Calculated properties

[DFT (r2SCAN)] HfZr₂NiIr₂Al₃ [#38]: shear modulus = 69.2 GPa, Young's modulus = 183 GPa, Poisson ratio = 0.32, density = 9.77 g/cm³, hydrostatic bulk modulus = 170 GPa, universal anisotropy index = 1.8
[DFT (r2SCAN)] K2SbF5 [P21/c]: electron density of states mass = 2.5 m_e, effective density of conduction states at 300 K = 1e+20 per cm³, distance to the next conduction band = 0.06 eV, hole mass = 8.5 m_e, hole density of states mass = 10 m_e, effective density of valence states at 300 K = 8.4e+20 per cm³
[r2SCAN+rVV10] C₁₈H₁₂Br₂ [#14]: elastic constant (C11) = 14.9 GPa, elastic constant (C12) = 11.4 GPa, elastic constant (C13) = 11.7 GPa, elastic constant (C22) = 18.1 GPa, elastic constant (C23) = 11.0 GPa, elastic constant (C33) = 17.6 GPa
[DFT (r2SCAN)] La₄Mg₃In [#166]: permittivity at 633 nm (ε1) = -4.2, permittivity at 633 nm (ε2) = 20
[r2SCAN+rVV10] K3Tl3CaBr8 [R-3m]: hole mass (in the ab plane) = 2.3 m_e, hole mass (along c) = 0.64 m_e
[DFT (r2SCAN)] Cs₂ZnOs(CN)₆ [#225]: electrons per atom (filled shells, C 2p) = 2.5, band centre from the valence band top (filled shells, C 2p) = -3.89 eV, electrons per atom (filled shells, N 2p) = 3.8, band centre from the valence band top (filled shells, N 2p) = -3.63 eV
[DFT (r2SCAN)] Y₂CTe [#160]: states at the Fermi level per eV per atom of its element (Y 4d) = 0.047, states at the Fermi level per eV per atom of its element (C 2p) = 0.010, states at the Fermi level per eV per atom of its element (Te 5s) = 0.00, states at the Fermi level per eV per atom of its element (Te 5p) = 0.046
[DFT (r2SCAN)] Au₈Zn₃Ga₂ [#65]: electrons per atom (filled shells, Au 5d) = 9.7, band centre from the Fermi level (filled shells, Au 5d) = -4.74 eV, electrons per atom (filled shells, Zn 3d) = 10, band centre from the Fermi level (filled shells, Zn 3d) = -7.79 eV, electrons per atom (filled shells, Ga 4s) = 1.4, band centre from the Fermi level (filled shells, Ga 4s) = -7.10 eV